DFT results

3C-SiC [F-43m], C on Si's site next to N on C's site, 3C polytype, charge 0, C3v symmetry, local vibrational mode: the only one, mostly of atoms other than the defect's C and N, 2-fold degenerate, in a phonon gap / RPBE at r2SCAN's lattice (remark: its lab check passed, but had no case like this) / ν_harm: 707 cm-1
the gas-phase dissociation YCl2(NMe2)⁺ → YCl2 + NMe2⁺ (rearranged) / ωB97M-V//ωB97X-D3(BJ) (remark: not checked against measurements) / dissociation energy D_0: 1.67 eV
reaction Sc(acac)3* + H* → Sc(acac)2* + Hacac* on Sc/Si-terminated ScSi(010) (axes c < a < b), Hacac: acetylacetone (enol), acac: acetylacetonate / r2SCAN+rVV10//rev-vdW-DF2 (remark: this method puts whole depositions too far uphill) / energy change of the surface reaction, each species adsorbed on its own: -0.08 eV
a-Ga-Zn-O (cation ratio Ga:Zn = 5:1), O atom (bonded to 3 Ga; 2.86 Å from the defect) at interstitial H (charge -1; as H on metal; nearest metals Ga at 1.5 Å, Zn at 2.2 Å, Ga at 2.7 Å, Ga at 3.0 Å and Ga at 3.3 Å) / r²SCAN (remark: not checked against measurements; a learned potential made the glass; usually not the lowest form at this charge; includes a lasting rearrangement of the glass; without the cell's charged background, about 0.2 eV higher per unit of positive charge; with the core hole its sign may differ) / initial-state oxygen 1s core-electron binding energy minus its mean value in the film without defects: 0.34 eV / initial-state O 1s core-level binding energy shift relative to the same atom in the defect-free structure: 0.04 eV